Formula & Symmetry & Case & Theory & Remark & Result \\
\hline
KCd2Zn2As3 & R-3m & - & HSE06 & - & computed bandgap energy 0.51 eV \\
ZnInGaSnN4 & Amm2, No. 38 & Cm atomic arrangement with 50% mixed pairs & AM05 & - & computed bandgap energy 0.00 eV \\
UCuAs2 & P4/nmm, No. 129 & biaxial ε∥ = +1.5%, (001) plane & HSE06 & - & DOS near EF (about ±0.2 eV) 0.259 states/eV per atom; spin polarization around the Fermi energy 33.83 % \\
FeGa4Al & I4/mcm, No. 140 & uniaxial ε_[110] = +3%, ε⊥ = 0 & PBEsol+DMFT & - & largest lasting magnetic moment of any d shell in the paramagnetic regime 0.539 μ_B; largest instantaneous d-shell moment m_inst 1.748 μ_B; quasiparticle mass enhancement 1.436 \\
K2TlInSb2 & Cm & - & PET-MAD-S 1.6 (machine-learned potential) & - & enthalpy of formation -0.45 eV per atom \\
LiF2H & R-3m, No. 166 & (11-20) plane strained biaxially by +4.5%, remaining dimensions unchanged & GW (G0W0 from PBEsol) & - & computed bandgap energy 12.17 eV \\
Sc4BiSe3 & Pmmm, No. 47 & - & LAK & doubtful: it includes the strain energy of another functional's geometry & enthalpy of formation -1.30 eV per atom \\
Hf2Ga3 & Cmcm & - & PBEsol & - & enthalpy of formation -0.46 eV per atom \\